MgRu2Sb (space group Fm-3m)
functional: r2SCAN+rVV10
volume per atom: 15.1 A^3/atom

Ru2TaIn (space group Fm-3m, no. 225)
functional: the RPA on the bulk modulus (on r2SCAN's orbitals)
bulk modulus K calculated within the RPA: 236 GPa

PrNd3 (space group I4/mmm, no. 139)
functional: r²SCAN
volume per atom: 35.8 A^3/atom

SrVO3F (space group P2_1/c, no. 14)
functional: r²SCAN
volume per atom: 14.9 A^3/atom